Relaxed structures from a DFT study of F on O's site in amorphous Ga-Zn oxide (Ga:Zn = 1:2)

They can include metastable forms and reference structures, such as a clean host or a free molecule. Learned potentials proposed many of the starting structures, and made any amorphous part.

A periodic cell (FGa24O83Zn48, charge +1), relaxed in r2SCAN:
156
Lattice="12.67 0 0 0 12.67 0 0 0 12.67" pbc="T T T"
Ga 0.506 9.12 0.017
O 8.676 9.946 0.084
Zn 3.402 10.672 0.077
O 6.675 11.635 0.101
O 6.684 7.937 0.369
O 11.797 10.313 0.525
Zn 5.808 0.567 0.708
O 4.031 12.345 0.83
Zn 7.129 6.141 0.903
Zn 6.876 9.926 0.998
O 11.94 0.905 1.064
Zn 8.818 3.816 1.063
Zn 10.199 9.268 1.053
Ga 10.078 0.708 1.221
Zn 1.02 6.035 1.255
Ga 10.295 6.238 1.3
O 1.143 8.006 1.396
Zn 4.323 5.705 1.51
O 8.953 2.061 1.699
O 3.024 10.096 1.907
Zn 12.112 11.736 1.921
O 8.722 5.591 2.069
O 2.615 5.369 2.171
O 11.921 5.784 2.172
O 6.169 1.128 2.493
O 5.888 6.183 2.517
Zn 4.42 11.271 2.53
O 10.219 12.052 2.506
O 10.369 7.99 2.569
O 5.968 9.959 2.702
Ga 2.193 8.796 2.783
Ga 7.716 1.859 3.088
Zn 5.635 8.032 3.187
O 0.69 11.435 3.251
Zn 12.12 7.497 3.387
Zn 7.372 5.273 3.49
Zn 12.015 4.482 3.65
O 3.684 8.042 3.666
Zn 4.888 1.628 3.824
Ga 2.733 4.541 3.761
O 7.163 3.409 3.889
O 3.873 12.51 3.918
Zn 1.998 12.592 3.872
Zn 9.197 8.083 4.027
O 0.798 8.735 4.044
O 3.642 3.017 4.094
Ga 9.911 12.015 4.332
O 8.599 0.918 4.386
O 1.053 3.969 4.416
Zn 6.887 10.241 4.383
O 10.494 3.783 4.5
O 7.329 8.202 4.494
Ga 0.114 10.383 4.654
O 10.976 10.374 4.761
O 12.057 6.267 5.005
O 8.544 10.926 5.036
Zn 10.181 2.101 5.226
O 1.284 0.943 5.325
O 2.946 5.644 5.29
O 8.137 5.644 5.311
Zn 2.214 2.545 5.408
Ga 3.633 7.412 5.369
O 10.855 0.378 5.582
Zn 10.072 5.276 5.593
Zn 4.457 12.136 5.742
O 5.623 1.185 5.774
Zn 7.493 3.756 5.77
Zn 0.993 5.41 5.805
O 5.351 6.803 5.771
O 5.691 10.69 5.821
O 9.836 8.076 5.885
Ga 7.154 7.098 6.042
Zn 7.592 0.873 6.059
Ga 9.604 9.901 6.181
O 1.044 10.912 6.159
Zn 11.597 7.457 6.465
Zn 4.65 5.162 6.581
O 8.761 2.561 6.686
O 2.717 8.095 6.755
Ga 1.478 12.622 6.844
O 5.951 3.801 6.934
Ga 4.889 2.184 7.148
O 3.168 2.823 7.074
O 3.285 12.517 7.228
Zn 1.709 9.579 7.338
O 10.655 5.795 7.406
Ga 6.637 10.814 7.36
Zn 11.204 12.47 7.351
O 8.05 9.597 7.452
O 10.608 10.611 7.604
O 7.63 12.386 7.575
O 0.953 5.165 7.747
O 0.06 8.363 7.742
O 7.471 6.758 7.839
Zn 2.182 6.846 8.097
O 0.268 0.211 8.215
O 3.712 5.599 8.167
Ga 9.649 2.666 8.315
O 11.44 3.122 8.305
Zn 2.565 3.976 8.44
Ga 11.919 4.877 8.435
Zn 9.303 6.574 8.489
Ga 11.514 9.375 8.595
O 10.071 0.883 8.783
O 5.661 1.954 8.81
Zn 6.714 3.628 8.809
O 5.503 10.72 8.78
Zn 3.798 11.654 8.873
O 2.275 10.325 9.078
Ga 8.634 9.492 9.189
Ga 8.512 12.637 9.155
O 10.133 8.337 9.284
Zn 12.157 1.529 9.438
O 8.555 3.568 9.457
Ga 6.811 6.692 9.601
O 5.933 4.948 9.989
Ga 4.078 5.763 10.023
O 2.459 7.083 10.046
O 5.149 7.372 10.028
O 11.776 5.643 10.106
Zn 5.525 9.436 10.127
F 11.947 10.379 10.073
O 8.989 11.064 10.086
O 7.351 8.691 10.204
Zn 1.165 11.398 10.206
O 3.038 4.187 10.291
O 8.536 6.374 10.342
Ga 5.644 0.984 10.367
O 4.057 0.035 10.478
O 7.394 0.396 10.545
Zn 2.666 8.957 10.496
Zn 0.888 6.419 10.879
Zn 10.841 7.257 10.899
O 12.373 2.627 11.034
Zn 8.712 4.611 11.107
O 0.055 12.654 11.061
O 12.572 7.991 11.401
O 4.296 9.324 11.624
Zn 11.77 4.311 11.66
Zn 11.241 11.561 11.696
Zn 2.049 3.661 11.776
Zn 5.651 3.96 11.765
O 1.713 10.194 11.796
Ga 8.204 11.643 11.796
O 5.311 2.024 11.936
Zn 8.269 8.158 11.861
Zn 3.452 0.916 12.116
Zn 5.024 7.583 12.071
Ga 0.269 1.379 12.274
O 0.848 5.073 12.289
O 4.539 5.682 12.291
O 9.729 12.606 12.261
O 1.97 1.967 12.611
O 7.353 4.469 12.579
O 10.179 4.71 12.606
O 9.991 7.507 12.631

A periodic cell (FGa24O83Zn48, charge +1), relaxed in HSE06:
156
Lattice="12.67 0 0 0 12.67 0 0 0 12.67" pbc="T T T"
Ga 0.509 9.112 0.029
O 8.682 9.948 0.086
Zn 3.412 10.646 0.084
O 6.694 11.638 0.109
O 6.692 7.929 0.365
O 11.807 10.306 0.538
Zn 5.814 0.563 0.71
O 4.041 12.33 0.82
Zn 7.128 6.132 0.908
Zn 8.827 3.812 1.046
Zn 10.204 9.259 1.048
Zn 6.885 9.927 1.001
O 11.942 0.909 1.057
Ga 10.083 0.714 1.225
Zn 1.02 6.025 1.26
Ga 10.293 6.232 1.293
O 1.152 7.998 1.399
Zn 4.327 5.682 1.522
O 8.959 2.062 1.705
O 3.03 10.081 1.912
Zn 12.116 11.746 1.93
O 8.726 5.583 2.06
O 2.616 5.347 2.171
O 11.915 5.784 2.168
O 6.17 1.15 2.487
O 5.892 6.18 2.518
Zn 4.413 11.266 2.532
O 10.229 12.069 2.512
O 10.356 7.989 2.572
O 5.974 9.955 2.704
Ga 2.191 8.79 2.787
Ga 7.718 1.859 3.088
Zn 5.63 8.03 3.192
O 0.699 11.439 3.251
Zn 12.108 7.498 3.386
Zn 7.385 5.268 3.485
Zn 12.01 4.476 3.643
O 3.676 8.034 3.67
Zn 4.882 1.62 3.822
Ga 2.719 4.527 3.759
O 7.173 3.408 3.888
O 3.867 12.506 3.918
Zn 1.991 12.615 3.871
Zn 9.196 8.105 4.04
O 0.789 8.745 4.031
O 3.624 3.006 4.082
Ga 9.915 12.015 4.332
O 8.587 0.912 4.385
O 1.046 3.966 4.417
Zn 6.881 10.235 4.395
O 10.498 3.787 4.508
O 7.322 8.199 4.502
Ga 0.123 10.393 4.652
O 10.989 10.388 4.77
O 12.054 6.273 5.005
O 8.558 10.908 5.016
Zn 10.159 2.103 5.222
O 1.286 0.947 5.333
O 2.94 5.636 5.279
O 8.136 5.647 5.311
Zn 2.213 2.547 5.418
Ga 3.623 7.401 5.367
O 10.846 0.384 5.575
Zn 10.076 5.283 5.593
Zn 4.452 12.141 5.743
O 5.615 1.191 5.779
Zn 7.489 3.761 5.767
Zn 0.987 5.407 5.798
O 5.339 6.799 5.772
O 5.698 10.705 5.83
O 9.844 8.096 5.888
Ga 7.139 7.089 6.034
Zn 7.584 0.873 6.063
Ga 9.609 9.915 6.186
O 1.049 10.914 6.156
Zn 11.598 7.463 6.465
Zn 4.641 5.155 6.574
O 8.755 2.565 6.688
O 2.698 8.083 6.743
Ga 1.475 12.62 6.845
O 5.949 3.8 6.932
O 3.174 2.823 7.08
Ga 4.891 2.188 7.152
O 3.276 12.511 7.227
Zn 1.706 9.577 7.339
Zn 11.197 12.485 7.346
O 10.655 5.803 7.407
Ga 6.637 10.819 7.368
O 8.056 9.616 7.458
O 10.604 10.624 7.607
O 7.624 12.389 7.582
O 0.945 5.164 7.743
O 0.044 8.386 7.741
O 7.464 6.778 7.828
Zn 2.193 6.838 8.097
O 0.26 0.236 8.198
O 3.712 5.592 8.163
Ga 9.641 2.667 8.314
O 11.424 3.136 8.31
Zn 2.56 3.978 8.441
Ga 11.913 4.885 8.433
Zn 9.298 6.602 8.473
Ga 11.503 9.392 8.596
O 10.056 0.89 8.781
O 5.659 1.951 8.809
Zn 6.709 3.621 8.81
O 5.497 10.71 8.774
Zn 3.798 11.653 8.871
O 2.276 10.322 9.082
Ga 8.63 9.499 9.191
Ga 8.504 12.641 9.159
O 10.131 8.351 9.287
Zn 12.151 1.539 9.431
O 8.548 3.557 9.456
Ga 6.814 6.686 9.59
O 5.933 4.949 9.983
Ga 4.085 5.757 10.01
O 2.464 7.077 10.043
O 5.156 7.359 10.023
O 11.783 5.644 10.102
Zn 5.534 9.426 10.119
F 11.944 10.376 10.079
O 8.972 11.069 10.087
O 7.356 8.686 10.199
Zn 1.173 11.375 10.239
O 3.042 4.193 10.292
O 8.534 6.372 10.322
Ga 5.641 0.988 10.368
O 4.054 0.049 10.468
O 7.388 0.396 10.545
Zn 2.674 8.952 10.494
Zn 0.89 6.421 10.88
Zn 10.85 7.26 10.898
O 12.367 2.617 11.036
Zn 8.708 4.617 11.097
O 0.069 12.648 11.074
O 12.576 7.984 11.419
O 4.302 9.312 11.614
Zn 11.78 4.31 11.653
Zn 11.257 11.568 11.721
Zn 2.061 3.669 11.785
Zn 5.654 3.963 11.768
O 1.719 10.174 11.808
Ga 8.212 11.646 11.8
O 5.313 2.022 11.935
Zn 8.268 8.168 11.863
Zn 3.464 0.916 12.124
Zn 5.039 7.572 12.06
Ga 0.276 1.379 12.27
O 0.853 5.073 12.288
O 4.553 5.674 12.307
O 9.733 12.603 12.272
O 1.973 1.967 12.602
O 7.359 4.465 12.571
O 10.185 4.708 12.598
O 9.989 7.5 12.628

A periodic cell (FGa24O83Zn48, charge -1), relaxed in r2SCAN:
156
Lattice="12.67 0 0 0 12.67 0 0 0 12.67" pbc="T T T"
O 6.612 11.673 0.032
Ga 0.535 9.048 0.145
Zn 3.338 10.661 0.06
O 8.603 10.011 0.236
O 6.663 7.966 0.381
Zn 5.76 0.599 0.684
O 11.898 10.252 0.75
O 3.992 12.335 0.828
Zn 7.172 6.173 0.862
Zn 8.816 3.795 0.999
Zn 10.22 9.251 0.992
Zn 6.824 10.003 1.036
O 11.967 0.892 1.063
Ga 10.107 0.701 1.231
Zn 1.023 5.99 1.187
Ga 10.306 6.219 1.252
Zn 4.346 5.713 1.486
O 1.182 7.93 1.529
O 8.96 2.056 1.687
O 3.001 10.086 1.903
O 8.737 5.557 2.033
Zn 12.152 11.758 1.984
O 2.638 5.338 2.124
O 11.928 5.756 2.117
O 6.163 1.131 2.474
O 5.915 6.179 2.484
O 10.397 7.971 2.549
Zn 4.383 11.278 2.528
O 10.255 12.086 2.551
O 5.943 9.992 2.736
Ga 2.231 8.784 2.842
Ga 7.721 1.848 3.07
Zn 5.677 8.027 3.167
Zn 12.163 7.516 3.337
O 0.731 11.456 3.314
Zn 7.393 5.255 3.446
Zn 12.014 4.486 3.602
Ga 2.738 4.56 3.737
O 3.74 8.048 3.672
Zn 4.904 1.641 3.832
O 7.15 3.396 3.869
O 3.902 12.51 3.945
Zn 2.03 12.613 3.926
Zn 9.234 8.122 4.003
O 3.643 3.028 4.067
O 0.835 8.739 4.101
O 8.583 0.904 4.378
O 1.054 3.99 4.385
Zn 6.898 10.245 4.41
Ga 9.929 11.997 4.361
O 10.505 3.767 4.462
O 7.344 8.207 4.457
Ga 0.162 10.387 4.704
O 11.025 10.377 4.816
O 12.027 6.286 4.957
O 8.585 10.878 5.036
Zn 10.186 2.1 5.216
O 1.302 0.987 5.343
O 8.161 5.636 5.258
O 2.925 5.676 5.255
Zn 2.215 2.594 5.402
Ga 3.678 7.417 5.377
Zn 10.109 5.299 5.53
O 10.842 0.382 5.602
Zn 7.494 3.779 5.747
O 5.388 6.751 5.708
O 5.62 1.215 5.769
Zn 0.966 5.459 5.757
Zn 4.483 12.144 5.783
O 9.821 8.061 5.861
O 5.729 10.711 5.859
Zn 7.589 0.902 6.049
Ga 7.185 7.087 5.997
Ga 9.643 9.88 6.239
O 1.142 10.947 6.164
Zn 11.586 7.494 6.481
Zn 4.64 5.167 6.589
O 8.759 2.583 6.653
O 2.837 8.151 6.767
O 5.958 3.818 6.915
Ga 1.506 12.663 6.867
O 3.192 2.91 7.042
Ga 4.881 2.199 7.153
O 3.323 12.613 7.259
O 10.656 5.776 7.351
Zn 1.748 9.587 7.357
Ga 6.685 10.821 7.406
Zn 11.178 12.406 7.365
O 8.094 9.618 7.485
O 7.604 12.445 7.574
O 0.941 5.167 7.695
O 0.156 8.28 7.678
O 10.636 10.563 7.67
O 7.48 6.764 7.788
O 0.234 0.281 8.147
O 3.663 5.683 8.12
Zn 2.063 6.932 8.06
Ga 9.649 2.692 8.282
O 11.433 3.146 8.268
Zn 2.535 4.049 8.403
Ga 11.911 4.902 8.412
Zn 9.341 6.64 8.431
O 10.047 0.907 8.754
O 5.651 2.012 8.812
Zn 6.722 3.678 8.79
Ga 11.835 9.522 8.78
O 5.535 10.768 8.804
Zn 3.793 11.667 8.908
O 10.274 8.303 9.115
O 2.39 10.309 9.07
Ga 8.456 0.061 9.167
Ga 8.839 9.521 9.191
Zn 12.105 1.51 9.385
O 8.55 3.565 9.436
Ga 6.855 6.749 9.571
O 5.914 4.999 9.947
Ga 4.077 5.825 9.958
O 2.455 7.091 10.034
O 5.185 7.428 10.002
O 11.814 5.652 10.086
Zn 0.725 10.902 10.058
O 8.796 11.142 10.057
O 3.048 4.219 10.248
O 7.458 8.711 10.169
Zn 5.633 9.494 10.154
O 8.564 6.364 10.256
Ga 5.665 1.066 10.387
O 4.128 0.067 10.471
Zn 2.749 8.964 10.465
O 7.43 0.581 10.594
Zn 0.913 6.361 10.871
Zn 10.868 7.464 10.881
O 12.266 2.521 11.007
O 12.652 12.452 11.039
Zn 8.762 4.648 11.065
F 10.6 9.672 11.194
Zn 11.79 4.276 11.598
O 4.344 9.371 11.622
Zn 2.086 3.577 11.709
Zn 5.645 4.02 11.73
O 12.576 7.73 11.749
O 1.676 10.062 11.787
Zn 11.218 11.392 11.771
Ga 8.197 11.675 11.813
Zn 8.256 8.286 11.891
O 5.272 2.092 11.954
Zn 5.034 7.608 12.047
Zn 3.417 0.854 12.066
Ga 0.217 1.233 12.176
O 0.883 4.959 12.261
O 4.539 5.719 12.268
O 9.744 12.572 12.299
O 1.913 1.876 12.493
O 7.365 4.498 12.528
O 10.198 4.674 12.566
O 9.892 7.475 12.622

A periodic cell (FGa24O83Zn48, charge -1), relaxed in HSE06:
156
Lattice="12.67 0 0 0 12.67 0 0 0 12.67" pbc="T T T"
O 6.63 11.677 0.043
Ga 0.54 9.05 0.139
Zn 3.35 10.639 0.065
O 8.611 10.014 0.246
O 6.673 7.957 0.377
Zn 5.767 0.599 0.686
O 11.906 10.247 0.752
O 4.003 12.324 0.82
Zn 7.167 6.161 0.867
Zn 8.823 3.791 0.988
Zn 10.228 9.245 0.994
Zn 6.831 10.004 1.04
O 11.969 0.898 1.057
Ga 10.114 0.708 1.238
Zn 1.022 5.985 1.197
Ga 10.302 6.214 1.246
Zn 4.347 5.695 1.505
O 1.199 7.927 1.507
O 8.968 2.057 1.697
O 3.006 10.077 1.908
O 8.74 5.551 2.025
Zn 12.157 11.763 1.982
O 2.637 5.315 2.127
O 11.921 5.758 2.117
O 6.166 1.149 2.472
O 5.92 6.177 2.489
Zn 4.378 11.275 2.53
O 10.382 7.972 2.556
O 10.268 12.102 2.558
O 5.948 9.989 2.739
Ga 2.227 8.776 2.831
Ga 7.725 1.847 3.073
Zn 5.672 8.026 3.175
Zn 12.143 7.515 3.344
O 0.738 11.463 3.309
Zn 7.405 5.251 3.443
Zn 12.007 4.479 3.598
Ga 2.722 4.539 3.734
O 3.729 8.036 3.668
Zn 4.898 1.63 3.831
O 7.162 3.395 3.868
O 3.895 12.506 3.946
Zn 2.021 12.636 3.922
Zn 9.23 8.154 4.019
O 3.623 3.011 4.055
O 0.825 8.746 4.074
O 8.572 0.895 4.38
O 1.045 3.981 4.386
Zn 6.893 10.241 4.423
Ga 9.939 11.991 4.362
O 10.508 3.768 4.472
O 7.334 8.204 4.468
Ga 0.172 10.393 4.694
O 11.041 10.387 4.822
O 12.027 6.286 4.96
O 8.604 10.853 5.012
Zn 10.165 2.098 5.214
O 2.92 5.662 5.241
O 8.157 5.638 5.261
O 1.303 0.986 5.352
Zn 2.214 2.591 5.413
Ga 3.664 7.402 5.367
Zn 10.11 5.302 5.533
O 10.831 0.383 5.601
Zn 7.489 3.782 5.745
O 5.373 6.748 5.707
O 5.613 1.221 5.774
Zn 0.962 5.447 5.753
Zn 4.479 12.149 5.784
O 9.832 8.078 5.865
O 5.74 10.73 5.869
Ga 7.167 7.078 5.991
Zn 7.582 0.901 6.056
Ga 9.65 9.889 6.248
O 1.145 10.945 6.158
Zn 11.587 7.494 6.485
Zn 4.63 5.16 6.579
O 8.752 2.585 6.656
O 2.813 8.134 6.744
O 5.955 3.819 6.914
Ga 1.503 12.656 6.867
O 3.196 2.908 7.048
Ga 4.884 2.206 7.156
O 3.312 12.603 7.258
O 10.653 5.78 7.355
Zn 1.746 9.583 7.356
Ga 6.686 10.827 7.416
Zn 11.179 12.414 7.363
O 8.102 9.639 7.494
O 7.603 12.447 7.585
O 0.933 5.165 7.693
O 0.149 8.29 7.68
O 10.636 10.572 7.672
O 7.471 6.787 7.779
O 0.232 0.299 8.137
O 3.661 5.677 8.114
Zn 2.069 6.927 8.062
Ga 9.64 2.691 8.283
O 11.417 3.157 8.273
Zn 2.53 4.051 8.405
Ga 11.904 4.907 8.41
Zn 9.334 6.665 8.417
O 10.037 0.913 8.757
O 5.649 2.012 8.811
Zn 6.715 3.674 8.792
Ga 11.832 9.53 8.781
O 5.53 10.756 8.8
Zn 3.794 11.667 8.91
O 10.27 8.314 9.12
O 2.395 10.302 9.068
Ga 8.452 0.063 9.175
Ga 8.837 9.529 9.197
Zn 12.096 1.521 9.379
O 8.543 3.555 9.434
Ga 6.857 6.745 9.562
O 5.911 5 9.942
Ga 4.08 5.821 9.942
O 2.462 7.085 10.03
O 5.192 7.417 9.998
O 11.82 5.649 10.082
Zn 5.641 9.483 10.148
Zn 0.74 10.905 10.069
O 8.783 11.146 10.065
O 3.048 4.226 10.25
O 8.559 6.358 10.237
O 7.466 8.708 10.17
Ga 5.662 1.071 10.387
O 4.127 0.081 10.463
Zn 2.752 8.962 10.465
O 7.423 0.582 10.593
Zn 0.914 6.365 10.872
Zn 10.876 7.466 10.879
O 12.275 2.52 11.007
Zn 8.753 4.651 11.058
O 12.661 12.45 11.054
F 10.599 9.687 11.192
Zn 11.797 4.276 11.595
O 4.351 9.356 11.615
Zn 2.087 3.587 11.716
Zn 5.644 4.025 11.734
O 12.585 7.747 11.729
O 1.685 10.058 11.791
Zn 11.22 11.401 11.783
Ga 8.205 11.676 11.823
Zn 8.26 8.3 11.899
O 5.274 2.09 11.953
Zn 5.051 7.596 12.038
Zn 3.429 0.857 12.074
Ga 0.225 1.235 12.173
O 0.883 4.966 12.262
O 4.556 5.712 12.292
O 9.742 12.577 12.313
O 1.917 1.878 12.485
O 7.37 4.491 12.524
O 10.202 4.672 12.56
O 9.899 7.47 12.62
